transition-state theory on optB88-vdW//r2SCAN+rVV10 run on bare Ru(0001) slab, reaction Ru(EtCp)2 → C14H17Ru* + H* (by C-H scission; Ru(EtCp)2 = bis(ethylcyclopentadienyl)ruthenium) at a full inhibitor layer of methanethiol (bound by MeSH → CH3S* + ½ H2; 6.3 per nm²), A = 1.57 nm², P = 10 Pa (remark: not checked against measurements; a spectator ligand has slipped on or left its metal; assumes that the H is carried off; the inhibitors move aside, over an unknown barrier; with estimated vibrations) finished: lg(r_net / s⁻¹) per site, competing pathways excluded, T = 150 °C = -33.4, lg(r_net / s⁻¹) per site, competing pathways excluded, T = 250 °C = -27.3, lg(r_net / s⁻¹) per site, competing pathways excluded, T = 350 °C = -23.2
r2SCAN ΔSCF on r2SCAN+rVV10 geometries run on OH-terminated amorphous SiO2 (4.1 OH nm⁻²), N atom (in C7H20NSi, which has no bond to the surface; bonded to H, 2 C and Si; donating an H bond to O) of reacted SiMe3(NEt2) (turned into C7H20NSi (with H from the slab, with no bond to the surface)), surface coverage 0.69 nm⁻² (remark: its lab check passed, but had no case like this; one small patch, and a learned potential made the glass; the surface is metastable, as it has a lower form; other products may be lower) finished: N 1s core-level binding energy (CLBE, from the surface's pre-adsorption vacuum level, aligned to one measured peak) = 405.91 eV